Computed values

| formula | case | method | remark | result |
|---|---|---|---|---|
| fluorine-passivated wurtzite ZnO(10-10) with 11.9 fluorine atoms per nm² | ligand transfer F* + SiF2Cl2 → Cl* + SiF3Cl, which hands Cl to a top Zn atom (originally bonded to 4 F and 1 O), 1.34 nm² cell | RPBE//r2SCAN+rVV10 | r2SCAN+rVV10 missed its lab check on barriers; the surface is metastable, as it has a lower form | ΔE‡ relative to the adsorbed state 0.71 eV; relative energy of the transition state, with the separated reactants as zero 1.05 eV; activation energy of the reverse reaction, measured from the adsorbed products 1.55 eV; overall activation barrier including product desorption (maximum energy increase from any state to a subsequent one) 1.05 eV |
| cyclo-CH2CH2CH2CHCH adsorption structure on RuAl(110) with Al/Ru surface termination | - | r2SCAN+rVV10//rev-vdW-DF2 | the same calculation in rev-vdW-DF2 missed its lab check on binding energies; the slab's lower magnetic state isn't used | Gibbs adsorption energy within the harmonic approximation at 200 °C and 10 Pa -0.28 eV; Gibbs adsorption energy within the harmonic approximation at 300 °C and 10 Pa -0.01 eV; Gibbs adsorption energy within the harmonic approximation at 400 °C and 10 Pa 0.26 eV |